First-principles data

Q: What does r²SCAN give for YFe2C2 (I4/mmm, no. 139)?
A: The elastic stiffness coefficient c33 is 239.9 GPa, the elastic stiffness coefficient c44 is 63.68 GPa, the ν (Hill average) is 0.274, the polycrystalline longitudinal elastic wave velocity v_l is 6.744 km/s, the polycrystalline shear wave velocity is 3.763 km/s and the elastic-constant Debye temperature T_D is 557.3 K.

Q: What does PBEsol give for VMnAl2 (P4/mmm) (-1.5% biaxial strain in the (001) plane)?
A: The orbital part of the moment on the most strongly magnetic element is 0.021 Bohr magnetons, the E_strain is 1.525 meV atom⁻¹ and the average in-plane stress (σ_xx + σ_yy)/2 (tensile > 0) is -1.806 GPa.